Calculated properties

* dissociative attachment of a free electron to SiHFCl₂ (gas phase, products SiFCl₂⁻ and H): B2GP-PLYP-D3(BJ)//ωB97X-D3(BJ) (remark: not checked against measurements) thermochemical threshold energy at 0 K 1.20 eV
* gas-phase dissociative ionization e⁻ + Al(vinyl)Cl → Al(vinyl)⁺ + Cl + 2 e⁻: r2SCAN-D4//ωB97X-D3(BJ) (remark: not checked against measurements) thermochemical threshold energy at 0 K 11.50 eV
* gas-phase dissociative ionization e⁻ + Ni(CO)3(PMe3) → Ni(CO)2(PMe3)⁺ + CO + 2 e⁻: ωB97M-V//ωB97X-D3(BJ) (remark: not checked against measurements; far from the other functionals; the double hybrid and the other functionals disagree) thermochemical threshold energy at 0 K 7.52 eV
* gas-phase dissociative ionization e⁻ + Cu(NEtMe) → Cu⁺ + NEtMe + 2 e⁻: CCSD(T)//ωB97X-D3(BJ) (remark: not checked against measurements) thermochemical threshold energy at 0 K 9.90 eV
* the gas-phase dissociative electron attachment e⁻ + TiH3Cl → TiH3⁻ + Cl: r2SCAN-D4//ωB97X-D3(BJ) (remark: not checked against measurements) thermochemical threshold energy at 0 K 3.55 eV
* gas-phase electron-impact dissociative ionization SbCl₄ + e⁻ → Cl⁺ + SbCl₃ + 2e⁻: B2GP-PLYP-D3(BJ)//ωB97X-D3(BJ) (remark: not checked against measurements) thermochemical threshold energy at 0 K 13.75 eV
* dissociative attachment of a free electron to MoF₆ (gas phase, products MoF₅⁻ and F): B2GP-PLYP-D3(BJ)//ωB97X-D3(BJ) (remark: not checked against measurements) thermochemical threshold energy at 0 K 0.52 eV
* dissociative ionization of gas-phase RuF₂(OH) by electron impact to give RuF(OH)⁺ + F + 2e⁻: B2GP-PLYP-D3(BJ)//ωB97X-D3(BJ) (remark: not checked against measurements; a ground state's spin is unsure) thermochemical threshold energy at 0 K 12.94 eV